Q: What does harmonic transition-state theory on r2SCAN+rVV10//rev-vdW-DF2 give for the reaction Ru(PhEt)(chd)* → Ru(cyclo[CH2CHCHCHCHCH])(PhEt)* + H* on Ru(0001) precovered with 10.1 H per nm² (1.59 nm² cell, PhEt: ethylbenzene, chd: 1,3-cyclohexadiene) (remark: the same calculation in rev-vdW-DF2 missed its lab check on clean surfaces' barriers; the search may have missed a lower arrangement of the layer; may be too fast, as any rise to the separated fragments isn't counted)?
A: The log10 of the forward rate constant in s⁻¹ at 200 °C is -0.1, the log10 of the forward rate constant in s⁻¹ at 300 °C is 2.2 and the log10 of the forward rate constant in s⁻¹ at 400 °C is 3.8.

Task: estimate the harmonic transition-state theory on optB88-vdW//rev-vdW-DF2 result for the reaction CN* → C* + N* on Rh(111) precovered with 5.0 CH3C per nm² (1.01 nm² cell) (remark: the same calculation in rev-vdW-DF2 missed its lab check on clean surfaces' barriers; the barrier may be too low, as DFT didn't follow the whole path).
Answer: log10 of the forward rate constant in s⁻¹ at 200 °C -10.2, log10 of the forward rate constant in s⁻¹ at 300 °C -6.4, log10 of the forward rate constant in s⁻¹ at 400 °C -3.7 and log10 of the site-normalized backward rate constant in s⁻¹ at unit coverages, 300 °C -3.3

Task: estimate the harmonic transition-state theory on RPBE//rev-vdW-DF2 result for the reaction MoH2Cp2* + O* → MoH2(cyclo[CCHCHCHCH])(Cp)* + OH* on Mo(321) (remark: a much lower path may exist).
Answer: log10 of the forward rate constant in s⁻¹ at 200 °C, per site at unit coverages -5.2, log10 of the forward rate constant in s⁻¹ at 300 °C, per site at unit coverages -2.0, log10 of the forward rate constant in s⁻¹ at 400 °C, per site at unit coverages 0.2 and log10 of the site-normalized backward rate constant in s⁻¹ at unit coverages, 300 °C -4.0

Q: What does harmonic transition-state theory on RPBE//rev-vdW-DF2 give for splitting of CF3C(O)2CHC(CF3)O* into co-products CHC(CF3)O* and CF3C(O)O* on the (211) face of iridium?
A: The log10 of the forward rate constant in s⁻¹ at 200 °C is 8.2, the log10 of the forward rate constant in s⁻¹ at 300 °C is 9.0, the log10 of the forward rate constant in s⁻¹ at 400 °C is 9.6 and the log10 of the site-normalized backward rate constant in s⁻¹ at unit coverages, 300 °C is -9.6.

Task: estimate the harmonic transition-state theory on r2SCAN+rVV10//rev-vdW-DF2 result for the reaction Co(EtCp)* + O* → Co(cyclo[C(CHCH3)CHCHCHCH])* + OH* on Co(0001) (remark: the same calculation in rev-vdW-DF2 missed its lab check on barriers).
Answer: log10 of the forward rate constant in s⁻¹ at 200 °C, per site at unit coverages 6.0, log10 of the forward rate constant in s⁻¹ at 300 °C, per site at unit coverages 7.2, log10 of the forward rate constant in s⁻¹ at 400 °C, per site at unit coverages 8.1 and log10 of the site-normalized backward rate constant in s⁻¹ at unit coverages, 300 °C 8.4

Q: What does harmonic transition-state theory on r2SCAN+rVV10//rev-vdW-DF2 give for the surface reaction CH2NH2_ads → CH2_ads + NH2_ads on tetragonal MoSi2(112), Si termination (remark: the same calculation in rev-vdW-DF2 missed its lab check on barriers)?
A: The log10 of the forward rate constant in s⁻¹ at 200 °C is 2.6, the log10 of the forward rate constant in s⁻¹ at 300 °C is 4.4, the log10 of the forward rate constant in s⁻¹ at 400 °C is 5.7 and the log10 of the site-normalized backward rate constant in s⁻¹ at unit coverages, 300 °C is -5.3.